DFT results

According to PBEsol+DMFT, ScIrCoSn in F-43m has a theoretical bandgap of 0.00 eV.
According to LDA, Cu4In3Sn3Sb2 in R3m (in the Au4In3Sn3Sb2 lattice) has a theoretical bandgap of 0.00 eV.
At the GGA-PBEsol level, EuNiSn3 in I4mm shows a theoretical bandgap of 0.00 eV.
At the HSE level, GaAl2BP4 in Imm2 shows a theoretical bandgap of 0.00 eV.
At the QSGW level, SrSnTeO6 in P312 shows a theoretical bandgap of 6.41 eV.
According to GGA-PBEsol, NaCaLuH6 in P-6 ((11-20) biaxial strain, ε = +1.6%) has a theoretical bandgap of 2.88 eV.
At the OFR2 level, In3Al2BP6 in P3m1 shows a theoretical bandgap of 0.00 eV.
According to r2SCANh, Sr2AlNbO6 in P4/mmm (P4/mmm site ordering, fraction of unlike pairs = 33%) has a theoretical bandgap of 1.72 eV.